formula & space group & system & experimental value & theory & result \\
\hline
LiCrTe$_{2}$ & Fd$\bar{3}$m & transition: Curie & - & r2SCAN fit to orders, mean field & mean-field estimate of the Curie point from J$_{ij}$ fitted to spin-configuration energies 309 K \\
NiCrF$_{6}$ & R$\bar{3}$ & - & - & r2SCAN+U fit to orders, mean field & mean-field estimate of the Curie point from J$_{ij}$ fitted to spin-configuration energies 55 K \\
Ac$_{2}$NiVO$_{6}$ & R$\bar{3}$ & transition: Curie & - & r2SCAN+U fit to orders & mean-field estimate of the Curie point from J$_{ij}$ fitted to spin-configuration energies 98 K; Curie–Weiss temperature Θ$_{CW}$ from exchange parameters fitted to magnetic orderings 57 K; spin-wave bandwidth from exchange constants fitted to magnetic orderings 81 meV; spin-wave stiffness constant from a fit to the energies of magnetic configurations 39 meV Å² \\
MnSc$_{2}$CrO$_{7}$ & C2/m & transition: Curie & - & r2SCAN+U fit to orders & mean-field estimate of the Curie point from J$_{ij}$ fitted to spin-configuration energies 198 K; Curie–Weiss temperature Θ$_{CW}$ from exchange parameters fitted to magnetic orderings 168 K; spin-wave bandwidth from exchange constants fitted to magnetic orderings 89 meV; spin-wave stiffness constant from a fit to the energies of magnetic configurations 78 meV Å² \\
Rb$_{8}$Mn$_{4}$F$_{19}$ & Pm$\bar{3}$m & transition: Curie & - & r2SCAN+U fit to orders & mean-field estimate of the Curie point from J$_{ij}$ fitted to spin-configuration energies 192 K; Curie–Weiss temperature Θ$_{CW}$ from exchange parameters fitted to magnetic orderings -192 K; spin-wave bandwidth from exchange constants fitted to magnetic orderings 35 meV; spin-wave stiffness constant from a fit to the energies of magnetic configurations 134 meV Å² \\
MgVO$_{3}$ & Cc & - & - & r2SCAN+U fit to orders, mean field & mean-field estimate of the Curie point from J$_{ij}$ fitted to spin-configuration energies 98 K \\
LiMnFeF$_{6}$ & R3 & transition: Curie & - & r2SCAN+U fit to orders & mean-field estimate of the Curie point from J$_{ij}$ fitted to spin-configuration energies 394 K; Curie–Weiss temperature Θ$_{CW}$ from exchange parameters fitted to magnetic orderings -440 K; spin-wave bandwidth from exchange constants fitted to magnetic orderings 42 meV \\
Ac$_{2}$NiMnO$_{6}$ & I4/m & transition: Curie & - & r2SCAN+U fit to orders, mean field & mean-field estimate of the Curie point from J$_{ij}$ fitted to spin-configuration energies 495 K \\
Lu$_{2}$Cr$_{2}$O$_{7}$ & I4$_{1}$/a & transition: Curie & - & r2SCAN+U fit to orders & mean-field estimate of the Curie point from J$_{ij}$ fitted to spin-configuration energies 270 K; Curie–Weiss temperature Θ$_{CW}$ from exchange parameters fitted to magnetic orderings 270 K; spin-wave bandwidth from exchange constants fitted to magnetic orderings 95 meV; spin-wave stiffness constant from a fit to the energies of magnetic configurations 172 meV Å² \\
CoPtF$_{6}$ & R$\bar{3}$ & - & - & r2SCAN+U fit to orders, mean field & mean-field estimate of the Curie point from J$_{ij}$ fitted to spin-configuration energies 11 K \\
Cr$_{2}$VMoO$_{8}$ & Imm2 & - & - & r2SCAN+U fit to orders, mean field & mean-field estimate of the Curie point from J$_{ij}$ fitted to spin-configuration energies 247 K \\
RbPdCrF6 & F-43m & - & - & r2SCAN+U fit to orders, mean field & mean-field estimate of the Curie point from J$_{ij}$ fitted to spin-configuration energies 230 K \\
Cs$_{9}$Mn$_{5}$F$_{24}$ & P4/mmm & transition: Curie & - & r2SCAN+U fit to orders & mean-field estimate of the Curie point from J$_{ij}$ fitted to spin-configuration energies 93 K; Curie–Weiss temperature Θ$_{CW}$ from exchange parameters fitted to magnetic orderings -81 K; spin-wave bandwidth from exchange constants fitted to magnetic orderings 17 meV \\
SrAcMnFeO$_{6}$ & F$\bar{4}$3m & transition: Curie & - & r2SCAN+U fit to orders & mean-field estimate of the Curie point from J$_{ij}$ fitted to spin-configuration energies 358 K; Curie–Weiss temperature Θ$_{CW}$ from exchange parameters fitted to magnetic orderings 285 K; spin-wave bandwidth from exchange constants fitted to magnetic orderings 133 meV \\
V$_{3}$O$_{5}$ & P2/c & transition: Curie & Curie-Weiss temperature -97 K (magnetic susceptibility) & r2SCAN+U fit to orders & mean-field estimate of the Curie point from J$_{ij}$ fitted to spin-configuration energies 229 K; Curie–Weiss temperature Θ$_{CW}$ from exchange parameters fitted to magnetic orderings 184 K; spin-wave bandwidth from exchange constants fitted to magnetic orderings 196 meV; spin-wave stiffness constant from a fit to the energies of magnetic configurations 67 meV Å² \\
Rb$_{2}$NaMnF$_{6}$ & I4/mmm & - & - & r2SCAN+U fit to orders, mean field & mean-field estimate of the Curie point from J$_{ij}$ fitted to spin-configuration energies 1 K \\
Cr$_{2}$VO$_{6}$ & Pna2$_{1}$ & transition: Curie & - & r2SCAN+U fit to orders & mean-field estimate of the Curie point from J$_{ij}$ fitted to spin-configuration energies 812 K; Curie–Weiss temperature Θ$_{CW}$ from exchange parameters fitted to magnetic orderings 739 K; spin-wave bandwidth from exchange constants fitted to magnetic orderings 315 meV \\
NaCrF$_{6}$ & R$\bar{3}$ & - & - & r2SCAN+U fit to orders, mean field & mean-field estimate of the Curie point from J$_{ij}$ fitted to spin-configuration energies 5 K \\
Mn$_{2}$VO$_{3}$(PO$_{4}$) & Cm & - & - & r2SCAN+U fit to orders, mean field & mean-field estimate of the Curie point from J$_{ij}$ fitted to spin-configuration energies 70 K \\
SrLaMnFeO6 & R3 & transition: Curie & - & r2SCAN+U fit to orders & mean-field estimate of the Curie point from J$_{ij}$ fitted to spin-configuration energies 314 K; Curie–Weiss temperature Θ$_{CW}$ from exchange parameters fitted to magnetic orderings 246 K; spin-wave bandwidth from exchange constants fitted to magnetic orderings 115 meV \\
NiMn2F6 & P-31m & transition: Curie & - & r2SCAN+U fit to orders & mean-field estimate of the Curie point from J$_{ij}$ fitted to spin-configuration energies 117 K; Curie–Weiss temperature Θ$_{CW}$ from exchange parameters fitted to magnetic orderings -90 K; spin-wave bandwidth from exchange constants fitted to magnetic orderings 48 meV; spin-wave stiffness constant from a fit to the energies of magnetic configurations 52 meV Å² \\
Na$_{3}$Fe$_{5}$O$_{8}$ & P$\bar{4}$ & transition: Curie & - & r2SCAN+rVV10 fit to orders, mean field & mean-field estimate of the Curie point from J$_{ij}$ fitted to spin-configuration energies 1134 K \\
NiMnS$_{2}$ & R$\bar{3}$m & transition: Curie & - & r2SCAN fit to orders, mean field & mean-field estimate of the Curie point from J$_{ij}$ fitted to spin-configuration energies 815 K \\
Cs$_{2}$CrI$_{4}$ & Cmce & - & - & r2SCAN+rVV10 fit to orders, mean field & mean-field estimate of the Curie point from J$_{ij}$ fitted to spin-configuration energies 675 K \\